Q: What does r2SCAN meta-GGA give for VFeB6 in P63/mmc?
A: The bulk modulus B0 is 205 GPa.

Task: estimate the r2SCAN meta-GGA result for wolframite InNbO4.
Answer: density 6.22 g/cm3, signed distance to the hull of all other phases (positive above) -54 meV atom⁻¹ and atomization energy per atom 5.88 eV/atom

Q: What does r2SCAN+rVV10 give for Cd3Se2S in Cc?
A: The bulk modulus B0 is 57 GPa.

Task: estimate the HSE06 hybrid DFT result for Cs2MgI4 in I4/mmm.
Answer: calculated minimum direct energy gap 3.85 eV